Simulation summary

breakup of the free negative ion RuF2(CO)⁻ into RuF(CO) and F⁻ fragments
functional: ωB97M-V//ωB97X-D3(BJ)
remark: not checked against measurements
dissociation energy at 0 K: 3.64 eV

the gas-phase dissociation ReOCl3⁻ → ReOCl2 + Cl⁻
functional: ωB97M-V//ωB97X-D3(BJ)
remark: not checked against measurements
dissociation energy at 0 K: 2.23 eV

reaction Mo(CO)2(PH3)⁺(g) → Mo(CO)2(g) + PH3⁺(g)
functional: ωB97M-V//ωB97X-D3(BJ)
remark: not checked against measurements; a ground state's spin is unsure
dissociation energy at 0 K: 4.76 eV

gas-phase dissociation TeH(OSiMe3)⁻ → Te(OSiMe3)⁻ + H
functional: ωB97M-V//ωB97X-D3(BJ)
remark: not checked against measurements
dissociation energy at 0 K: 1.62 eV

the gas-phase dissociation SnCl(NH2)⁺ → Sn(NH2)⁺ + Cl
functional: ωB97M-V//ωB97X-D3(BJ)
remark: not checked against measurements
dissociation energy at 0 K: 1.65 eV

loss of F⁺ from gas-phase SiFBrI⁺ leaving neutral SiBrI
functional: ωB97M-V//ωB97X-D3(BJ)
remark: not checked against measurements
dissociation energy at 0 K: 14.32 eV

gas-phase dissociation Pt(CO)3(NH3)⁻ (in loosely held pieces) → Pt(CO)2(NH3)⁻ (as loosely held pieces) + CO
functional: ωB97M-V//ωB97X-D3(BJ)
remark: not checked against measurements
dissociation energy at 0 K: 1.21 eV

gas-phase dissociation SbCl2(NMe2)⁺ → SbCl(NMe2)⁺ + Cl
functional: ωB97M-V//ωB97X-D3(BJ)
remark: not checked against measurements
dissociation energy at 0 K: 2.23 eV

gas-phase dissociation Nb(NtBu)(NEt2)2⁺ (rearranged) → Nb(NtBu)(NEt2)⁺ (rearranged) + NEt2
functional: ωB97M-V//ωB97X-D3(BJ)
remark: not checked against measurements
dissociation energy at 0 K: 3.70 eV

loss of Cl⁺ from gas-phase TiClBr⁺ leaving neutral TiBr
functional: ωB97M-V//ωB97X-D3(BJ)
remark: not checked against measurements
dissociation energy at 0 K: 9.88 eV

gas-phase dissociation Ru(MeCp)⁺ → Ru + MeCp⁺
functional: ωB97M-V//ωB97X-D3(BJ)
remark: not checked against measurements; an atom's spin-orbit lowering may be too small; a ground state's spin is unsure
dissociation energy at 0 K: 5.70 eV

gas-phase reaction TaF3(OH)⁻ → TaF3 + OH⁻
functional: ωB97M-V//ωB97X-D3(BJ)
remark: not checked against measurements
dissociation energy at 0 K: 4.50 eV

gas-phase dissociation GeMe3(CH2tBu)⁺ → GeMe2(CH2tBu) + CH3⁺
functional: ωB97M-V//ωB97X-D3(BJ)
remark: not checked against measurements
dissociation energy at 0 K: 4.69 eV

reaction BFBr⁺(g) → BBr⁺(g) + F(g)
functional: ωB97M-V//ωB97X-D3(BJ)
remark: not checked against measurements
dissociation energy at 0 K: 7.53 eV

the gas-phase dissociation As(O)H2⁺ → AsH2⁺ + O
functional: ωB97M-V//ωB97X-D3(BJ)
remark: not checked against measurements
dissociation energy at 0 K: 3.43 eV

breakup of the free negative ion WFCl3⁻ into WCl3 and F⁻ fragments
functional: ωB97M-V//ωB97X-D3(BJ)
remark: not checked against measurements
dissociation energy at 0 K: 4.05 eV

gas-phase dissociation MeSO3H⁺ → SO2(OH) + CH3⁺, parent molecule: methanesulfonic acid
functional: ωB97M-V//ωB97X-D3(BJ)
remark: not checked against measurements
dissociation energy at 0 K: 2.20 eV

dissociation of WF2Cl⁻ into WF2⁻ and Cl in the gas phase
functional: ωB97M-V//ωB97X-D3(BJ)
remark: not checked against measurements; a ground state's spin is unsure
dissociation energy at 0 K: 4.22 eV

gas-phase dissociation GeMe3(SiCl3)⁺ → GeMe3⁺ + SiCl3
functional: ωB97M-V//ωB97X-D3(BJ)
remark: not checked against measurements
dissociation energy at 0 K: 0.81 eV

the gas-phase dissociation Ni(CO)3(NCMe)⁺ → Ni(CO)3 + MeCN⁺, NCMe: acetonitrile
functional: ωB97M-V//ωB97X-D3(BJ)
remark: not checked against measurements; the double hybrid and the other functionals disagree; far from the other functionals
dissociation energy at 0 K: 5.90 eV

the gas-phase dissociation SiMe2I2⁺ (rearranged) → SiMeI2 + CH3⁺
functional: ωB97M-V//ωB97X-D3(BJ)
remark: not checked against measurements
dissociation energy at 0 K: 4.77 eV

the gas-phase dissociation CFCl2I⁺ → CCl2I + F⁺
functional: ωB97M-V//ωB97X-D3(BJ)
remark: not checked against measurements
dissociation energy at 0 K: 12.01 eV

loss of H⁺ from gas-phase AsHBr2⁺ leaving neutral AsBr2
functional: ωB97M-V//ωB97X-D3(BJ)
remark: not checked against measurements
dissociation energy at 0 K: 6.52 eV

the gas-phase dissociation MoCl3Br2⁻ → MoCl3Br + Br⁻
functional: ωB97M-V//ωB97X-D3(BJ)
remark: not checked against measurements
dissociation energy at 0 K: 2.22 eV